Cu2CoSnSe4 (space group Fmm2) by GGA-PBEsol => longest Sn bond length in the first coordination shell 2.636 Å
PdNi3Sn4 (space group Pm), +3% biaxial strain in the (100) plane by GGA-PBEsol => longest Sn bond length in the first coordination shell 2.778 Å, ε⊥ (normal to the (100) plane) -4.543 %
Au9HgSn2 (space group C2), +1% biaxial strain in the (001) plane by r²SCAN => longest Sn bond length in the first coordination shell 3.222 Å, ε⊥ (normal to the (001) plane) -1.334 %
Cu4In3Sn (space group Pmm2), +2.4% uniaxial strain along [001] by r²SCAN => longest Sn bond length in the first coordination shell 2.821 Å, ⟨ε⊥⟩ -0.785 %
SnPtS4 (space group P2/m), +2% biaxial strain in the (100) plane by PBE+D3(BJ) => longest Sn bond length in the first coordination shell 2.602 Å, ε⊥ (normal to the (100) plane) -3.100 %
Sn2Ge3Si3 (space group Pm), +2.4% biaxial strain in the (001) plane by r²SCAN => longest Sn bond length in the first coordination shell 2.643 Å, ε⊥ (normal to the (001) plane) -1.033 %
SnGe5 (space group C2/m), -1% biaxial strain in the (001) plane by GGA-PBE => longest Sn bond length in the first coordination shell 2.676 Å, ε⊥ (normal to the (001) plane) 0.709 %
ordered Sn0.125Ge0.875 (space group Pmm2), +0.8% biaxial strain in the (001) plane by GGA-PBE => longest Sn bond length in the first coordination shell 2.811 Å, ε⊥ (normal to the (001) plane) -0.386 %
SnSiO4 (space group C2), +2% uniaxial strain along [001] by GGA-PBEsol => longest Sn bond length in the first coordination shell 1.945 Å, ⟨ε⊥⟩ -0.283 %
HfSnS4 (space group Cmmm), at 1.5 GPa by GGA-PBE => longest Sn bond length in the first coordination shell 2.656 Å, volumetric change -1.986 %
ordered Sn0.125Si0.375Ge0.5 (space group Amm2) by GGA-PBE => longest Sn bond length in the first coordination shell 2.611 Å
CaPtCdSn (space group Amm2), +1.5% biaxial strain in the (010) plane by GGA-PBEsol => longest Sn bond length in the first coordination shell 3.516 Å, ε⊥ (normal to the (010) plane) -1.363 %